First-principles data

1. V_Ga close to the interface of Al2O3 on the Ga-terminated (001) face of GaAs, 9.0 Å into the GaAs from interface 2, the lower cation-terminated (001) face of GaAs against Al2O3, at a site bonded to 4 As: HISS (remark: one site in one model; the defect moves or rebonds away from this site; not converged with the cell's size; the same calculation in HSE06 missed its lab check) thermodynamic charge transition level ε(+1/-2) referenced to the GaAs valence band maximum 0.61 eV
2. interstitial H near the interface of HfO2 on GaAs(110), 0.2 Å into the GaAs from interface 2, the lower (110) face of GaAs against HfO2, bonded to 1 O at charge +1, bonded to 2 Hf at charge -1: HSE06 (remark: one site in one model; one charge is only metastable; this method missed its lab check) thermodynamic charge transition level ε(+1/0) referenced to the GaAs valence band maximum 1.50 eV, trap level (+1/0) below EC of GaAs -0.25 eV, +1/0 trap level above the valence band edge of amorphous HfO2 4.60 eV, EC − Et (+1/0, a-HfO2) 0.95 eV